- Sc₂Sn₂O₇ (scandium tin oxide) (space group #227), neutral scandium self-interstitial (Scᵢ), 44-atom cell: PBEsol largest shift of a host atom 0.423 Å
- Y₄InN₅ (yttrium indium nitride) (space group #71): HSE06@PBE calculated band gap 1.89 eV
- Li₁₂Cl₉IBr₂ (space group #12): PBE formation energy -1.75 eV per atom
- alpha-Si3N4 (space group P31c), O substituting for N (site 4 of 4), 1 in 16: MACE-MPA-0 (machine-learned potential) substitution energy -1.90 eV
- hexagonal lanthana (space group #164), neutral copper at an interstitial site (Cuᵢ), under +2% of biaxial strain in the (0001) plane, 30-atom cell, O-rich: SevenNet-0 (machine-learned potential) formation energy 3.31 eV
- NaLiNb2O6 (space group R3), neutral Na-on-Li antisite, 40-atom cell, from the pure elements: r2SCAN (remark: doubtful: it includes the strain energy of another functional's geometry) formation energy 0.40 eV
- ordered Sc₀.₅Ga₀.₅N (space group #123): PBEsol density 5.684 g/cm³, mean distance to the nearest neighbour 2.179 Å, mean distance from Sc to its 6 nearest neighbours 2.184 Å, mean distance from Ga to its 6 nearest neighbours 2.184 Å
- Al4PSb2As (space group Cm): LDA (remark: doubtful: it includes the strain energy of another functional's geometry) energy of mixing from Al4PAs3 and Al4PSb3 in the Cm structure 6.680 meV/atom